Task: estimate the LAK on r2SCAN geometries result for an O atom (bonded to 3 In and 1 Ga; 3.00 Å from the defect) at an O vacancy holding two H (charge 0; as two H on metals; the missing O was bonded to 1 In, 1 Ga and 2 Zn; nearest metals In at 1.9 Å, Ga at 2.0 Å, Zn at 2.1 Å, Zn at 2.2 Å and Zn at 3.6 Å) in amorphous multicomponent oxide with In, Ga and Zn cations in a mole ratio of 2:1:1 (remark: such values missed their lab check; a learned potential made the glass; the sign means little, as η is near 1).
Answer: quadrupole coupling C_Q of ¹⁷O 2.48 MHz